Computed values

We ran PBE on N_C (next to 6 Nb) in Al2Nb3Hf3C4 (space group #164) (1 in every 12 substituted) and found that its lattice constant a is 3.206 Å, its lattice constant c is 19.39 Å, its mean distance from the doped site to its 6 nearest neighbours is 2.233 Å and its change in volume per atom is -0.365 %. When WMo2VS8 (space group Pmm2) is calculated with PBE+D3(BJ), the lattice constant a is 3.150 Å, the lattice constant b is 11.88 Å and the lattice constant c is 5.461 Å. When beta-ThCl4(110) (17.9 Å thick layer) is calculated with r²SCAN+D3(BJ)-ATM, the electron affinity is 4.43 eV. When the (001) surface of NiNbO4 (space group P2/c) (9.9 Å film) is calculated with HSE06, the calculated band gap is 1.89 eV. We ran r2SCAN on V_C^× in Ge5C3 (space group #215) (32-site supercell) and found that its mean outward shift of the defect site's first shell of neighbours is 0.035 Å and its largest shift of a host atom is 0.395 Å. When BaSrHfTiO6 (space group Pmmm) is calculated with SevenNet-0 (machine-learned potential), the shear modulus (Hill average) is 95.36 GPa, the Young's modulus (Hill average) is 239.8 GPa, the highest zone-centre vibration of the computed cell is 757.8 cm⁻¹, the Poisson's ratio (Hill average) is 0.258, the longitudinal speed of sound in a polycrystal is 6.611 km/s and the transverse speed of sound in a polycrystal is 3.778 km/s. We ran r2SCAN on Li_Be^× in CuIrBeLi (space group #216) (32-atom cell, μ_i = μ_i(pure element)) and found that its defect formation energy is 1.33 eV. When willemite-II Si3N4 is calculated with r2SCAN, the calculated band gap is 4.75 eV. Experiment gives Si3N4 (c (cubic), Fd-3m) a band gap of 4.8 eV.